First-principles data

MoP (molybdenum phosphide) (P-6m2) by PBEsol => cell parameter a 3.207 Å, unit-cell edge length c 3.173 Å, mass density 7.459 g/cc, mean NN distance 2.438 Å; vs measured: a = 3.222, c = 3.191 Å (hexagonal), density 7.2 g/cm³ (X-ray)